First-principles data

Q: What does PBEsol+U give for ordered Mg0.5Zn0.5O (110) [P4/mmm] (4.3 Å thick film) (remark: doubtful: it includes the strain energy of another functional's geometry)?
A: The γ_surf is 1.06 J/m^2.